DFT results

r2SCAN+D3(BJ)-ATM predicts that tetragonal Ag2InAu [P4mm, no. 99] has a calculated band gap of 0.00 eV.

GGA-PBEsol gives trigonal VTa2SiC4 [P3m1, no. 156] an elastic tensor component C33 of 333.9 GPa, an elastic tensor component C44 of 51.03 GPa, a Poisson's ratio (Voigt–Reuss–Hill average) of 0.352, a longitudinal sound velocity vl (polycrystalline) of 6.113 km/s, a polycrystalline transverse sound velocity of 2.919 km/s and a θD from elastic constants of 422.5 K.

HISS predicts that V3Cu4 [P6/mmm] has a volume per atom of 12.6 Å³/atom.

r2SCAN+D3(BJ) gives orthorhombic AlAuS2 [Ibam, no. 72] a wavenumber of the lowest-lying optical phonon at the Brillouin zone centre (negative if imaginary) of 52.63 cm⁻¹, a directionally averaged lattice thermal conductivity κL at 300 K of 8.913 W/m·K and a mean κ_lat of the monoisotopic crystal at T = 300 K of 8.982 W/m·K.